Calculated properties

According to LC-ωPBE-D3(BJ)/SMD//B3LYP-D4, the Si(C₂H₅)(CH₃)₂-OSiH₃ cluster (model of a silylated oxide or low-k film) undergoing Si-O bond scission by H₃O⁺ acid hydrolysis in water (3 further explicit waters, etchant at 1 mol/L, direct path with no adduct) (remark: this method missed its lab check; probably too high, as the hydronium must stay beside the bond) has a Gibbs energy change ΔG for forming the prereaction complex from the separated reactants at 25 °C of 35.1 kJ mol⁻¹, a Gibbs free energy of the transition state (Si–O formation, Si–O cleavage and 2 H transfers) relative to the separated reactants at 25 °C of 101.5 kJ mol⁻¹ and a G(product complex) − G(separated reactants) at 25 °C of 53.1 kJ mol⁻¹.

At the ωB97M-V/SMD//B3LYP-D4 level, Si-O bond scission at a Si(OH)-O vertex of a Si₄O₆ cage with H at all other vertices, by HF in aqueous solution (SiO₂ cluster model) (3 further explicit waters, etchant at 1 mol/L, associative path) (remark: this method missed its lab check) shows a Gibbs energy change ΔG for forming the prereaction complex from the separated reactants at 25 °C of 23.0 kJ mol⁻¹.

At the PBE0-D3(BJ)/SMD//B3LYP-D4 level, wet-etch cleavage of the Si-C bond of Si(OH)₃-CF₃ by HF in water (cluster stand-in for an as-deposited or plasma-exposed low-k film) (3 further explicit waters, etchant at 1 mol/L, associative path) (remark: this method missed its lab check) shows a Gibbs energy change ΔG for forming the prereaction complex from the separated reactants at 25 °C of 11.8 kJ mol⁻¹, a first transition-state Gibbs energy referenced to infinitely separated reactants (silicon–fluorine bond formation and 2 hydrogen transfers, 25 °C) of 33.0 kJ mol⁻¹, a relative Gibbs energy of the intermediate adduct (25 °C, separated reactants taken as zero) of 5.2 kJ mol⁻¹, a Gibbs free energy change from the separate reactants to transition state 2 (Si–C bond rupture with 3 H transfers) at 25 °C of 84.6 kJ mol⁻¹ and a G(product complex) − G(separated reactants) at 25 °C of -122.5 kJ mol⁻¹.

At the ωB97M-V/C-PCM//B3LYP-D4 level, the aqueous oxidation of the Si-Si bond of SiF2-Si on an edge of a ten-atom cage cut from silicon and capped with H, as on a (100) face (a cluster model of silicon) by H2O2 with HCl (3 further explicit waters, etchant at 1 mol/L, its parts already together, multistep oxidation) (remark: this method missed its lab check) shows a Gibbs energy change ΔG for forming the prereaction complex from the separated reactants at 25 °C of 31.9 kJ mol⁻¹, a relative Gibbs energy of the intermediate adduct (25 °C, separated reactants taken as zero) of 79.1 kJ mol⁻¹, a Gibbs energy of the second transition state relative to the separated reactants (2 Si-O bonds form, Si-Si breaks, O-O breaks and H transfer, 25 °C) of 89.0 kJ/mol and a G(product complex) − G(separated reactants) at 25 °C of -501.1 kJ mol⁻¹.

According to r2SCAN-D4/SMD//B3LYP-D4, the reaction of the OH⁻ anion with Si(OSiH₃)(OH)₂–OSiH₃ (model compound for SiO₂) that cleaves the Si–O linkage in water (1 further explicit water, etchant at 1 mol/L, associative path) (remark: this method missed its lab check; with so few waters the separated reactants lie too high, so the etchant seems too reactive) has a Gibbs energy change ΔG for forming the prereaction complex from the separated reactants at 25 °C of -37.6 kJ mol⁻¹, a ΔG‡(TS1) vs. separated reactants (Si–O formation + H transfer, 25 °C) of 15.2 kJ mol⁻¹, a relative Gibbs energy of the intermediate adduct (25 °C, separated reactants taken as zero) of -29.5 kJ mol⁻¹, a ΔG of TS2 vs. separated reactants (Si–O cleavage, 25 °C) of -6.9 kJ mol⁻¹ and a G(product complex) − G(separated reactants) at 25 °C of -42.4 kJ mol⁻¹.

At the r2SCAN-D4/SMD//B3LYP-D4 level, the aqueous cleavage of the Ga-O bond of Ga(OH)2(H2O)-OSn(OH)3 (a cluster model of an oxide of In, Ga, Zn or Sn, such as IGZO or ITO) by HF with H3O⁺ (3 further explicit waters, etchant at 1 mol/L, its parts already together, a path on which the metal first binds the new group) (remark: this method missed its lab check; includes the metal's uptake of water; the metal may hold too few waters; forms with a further bridge, which can be much lower, were left out) shows a Gibbs energy change ΔG for forming the prereaction complex from the separated reactants at 25 °C of -113.1 kJ mol⁻¹, a first transition-state Gibbs energy referenced to infinitely separated reactants (gallium–fluorine bond formation and 2 hydrogen transfers, 25 °C) of -86.9 kJ mol⁻¹, a relative free energy of the pre-cleavage intermediate carrying a new non-aqua ligand on the metal (25 °C, sum of isolated reactants set to zero) of -135.9 kJ mol⁻¹, a G_rel of transition state 2 (H transfer and Ga–O bond rupture, 25 °C, zero at the isolated reactants) of -87.4 kJ mol⁻¹ and a G(product complex) − G(separated reactants) at 25 °C of -120.1 kJ mol⁻¹.

According to LC-ωPBE-D3(BJ)/SMD//B3LYP-D4, the aqueous-phase attack of the OH⁻ ion that cleaves the Si–N bond of Si(NH₂)₂(OH)-NHSiH₃ (a cluster representing silicon nitride) (6 further explicit waters, etchant at 1 mol/L, associative path) (remark: this method missed its lab check) has a Gibbs energy change ΔG for forming the prereaction complex from the separated reactants at 25 °C of -4.8 kJ mol⁻¹, a ΔG‡(TS1) vs. separated reactants (Si–O formation + H transfer, 25 °C) of 52.6 kJ mol⁻¹, a ΔG of the first intermediate (adduct) vs. separated reactants at 25 °C of 11.9 kJ mol⁻¹, a G_rel of the 2nd TS (H transfer, 25 °C, reference: reactants at infinite separation) of 32.1 kJ mol⁻¹, a Gibbs free energy of the second intermediate (adduct) relative to the separated reactants at 25 °C of -0.4 kJ mol⁻¹ and a Gibbs free energy change for forming the third intermediate (adduct) from the isolated reactants at 25 °C of -10.5 kJ mol⁻¹.

At the PBE0-D3(BJ)/SMD//B3LYP-D4 level, the aqueous cleavage of the Ge-O bond of Ge(OGeH3)2(OH)-OGeH3 (a cluster model of GeO2) by water (3 further explicit waters, in pure water, associative path) (remark: this method missed its lab check) shows a Gibbs energy change ΔG for forming the prereaction complex from the separated reactants at 25 °C of 6.1 kJ mol⁻¹, a first transition-state Gibbs energy referenced to infinitely separated reactants (germanium–oxygen bond formation and 2 hydrogen transfers, 25 °C) of 64.2 kJ mol⁻¹, a ΔG of the first intermediate (adduct) vs. separated reactants at 25 °C of 39.3 kJ mol⁻¹, a Gibbs free energy of the second intermediate (adduct) relative to the separated reactants at 25 °C of 38.5 kJ mol⁻¹, a ΔG of TS2 vs. separated reactants (Ge–O cleavage, 25 °C) of 37.9 kJ mol⁻¹ and a G(product complex) − G(separated reactants) at 25 °C of 15.0 kJ mol⁻¹.

At the LC-ωPBE-D3(BJ)/SMD//B3LYP-D4 level, the neutral aqueous hydrolysis of SiH(SiH₃)F-H (a molecular model of silicon) at the Si–H bond (3 further explicit waters, in pure water, associative path) (remark: this method missed its lab check) shows a Gibbs energy change ΔG for forming the prereaction complex from the separated reactants at 25 °C of 17.9 kJ mol⁻¹, a relative Gibbs energy of the intermediate adduct (25 °C, separated reactants taken as zero) of 61.7 kJ mol⁻¹, a G(TS2) − G(separated reactants) for the Si–H bond-breaking and H-transfer step at 25 °C of 71.4 kJ mol⁻¹ and a G(product complex) − G(separated reactants) at 25 °C of -65.2 kJ mol⁻¹.

According to PBE0-D3(BJ)/SMD//B3LYP-D4, the wet-etch step in which aqueous NH₂O⁻ cleaves the SiC or SiCO model cluster SiF₃-CH₂SiH₃ at the Si-C bond (3 further explicit waters, etchant at 1 mol/L, associative path) (remark: this method missed its lab check) has a Gibbs energy change ΔG for forming the prereaction complex from the separated reactants at 25 °C of 27.1 kJ mol⁻¹, a ΔG of the first intermediate (adduct) vs. separated reactants at 25 °C of -41.6 kJ mol⁻¹, a Gibbs free energy change ΔG on going from the separated reactants to the second TS (Si–O bond formation) at 25 °C of 3.6 kJ mol⁻¹, a Gibbs free energy of the second intermediate (adduct) relative to the separated reactants at 25 °C of -5.6 kJ mol⁻¹, a ΔG‡ of TS3 (step with 3 H transfers) with respect to the separated reactants at 25 °C of 25.6 kJ mol⁻¹ and a Gibbs free energy change for forming the third intermediate (adduct) from the isolated reactants at 25 °C of -3.8 kJ mol⁻¹.

According to PBE0-D3(BJ)/SMD//B3LYP-D4, Si-O bond breaking by HF(aq) in SiO₂ modeled as a SiF₃-OSiH₃ cluster (6 further explicit waters, etchant at 1 mol/L, associative path) (remark: this method missed its lab check) has a Gibbs energy change ΔG for forming the prereaction complex from the separated reactants at 25 °C of 32.5 kJ mol⁻¹, a ΔG of the first intermediate (adduct) vs. separated reactants at 25 °C of -6.6 kJ mol⁻¹, a Gibbs free energy change ΔG on going from the separated reactants to the second TS (Si–O bond formation) at 25 °C of 24.5 kJ mol⁻¹, a Gibbs free energy of the second intermediate (adduct) relative to the separated reactants at 25 °C of 8.1 kJ mol⁻¹, a Gibbs free energy change for forming the third intermediate (adduct) from the isolated reactants at 25 °C of 2.4 kJ mol⁻¹ and a free energy of the fourth transition state (Si–O bond breaking with hydrogen transfer) with respect to the isolated reactants at 25 °C of 22.4 kJ mol⁻¹.

According to ωB97M-V/C-PCM//B3LYP-D4, the SiH(OH)₂–OSiH₃ + HF/H₃O⁺ reaction in water (Si–O cleavage, cluster model of hydrogen silsesquioxane) (3 further explicit waters, etchant at 1 mol/L, its parts already together, associative path) (remark: this method missed its lab check) has a Gibbs energy change ΔG for forming the prereaction complex from the separated reactants at 25 °C of 24.8 kJ mol⁻¹.